Computed values

Calculations on Ni26Rh2Pd6Pt43Zn in No. 143 with r²SCAN yield a formation energy of -0.13 eV per atom.
Calculations on Sc5Mg2Hf2Ga4B16 in P-6m2 with r²SCAN yield a formation energy of -0.71 eV per atom.
Calculations on Cs20ReAs3S16F8 in No. 38 with r²SCAN yield a formation energy of -1.62 eV per atom.
Calculations on K12BaY13SbS25 in No. 146 with r²SCAN yield a formation energy of -2.15 eV per atom.
Calculations on CeAl31N32 in No. 215 with r²SCAN yield a formation energy of -1.56 eV per atom.
Calculations on NaBaMg2Cl7 in No. 74 with r2SCAN+rVV10 yield a formation energy of -2.39 eV per atom.
Calculations on BaMg2Bi2 in No. 164 with r²SCAN yield a formation energy of -0.80 eV per atom.
Calculations on ordered Mg0.5Cd0.5O in No. 33 with r²SCAN yield a formation energy of -2.04 eV per atom.
With r2SCAN+rVV10, we obtain for ZnGaSbTe in No. 31 (treated as non-magnetic) a formation energy of -0.36 eV per atom.
Calculations on Ba2NiH4 in No. 62 with r2SCAN+rVV10 yield a formation energy of -0.57 eV per atom.
With r²SCAN, we obtain for Na2MnPt3 in R-3m a formation energy of -0.46 eV per atom.
With r2SCAN+rVV10, we obtain for Ta2NiS6 in P-31m a formation energy of -0.93 eV per atom.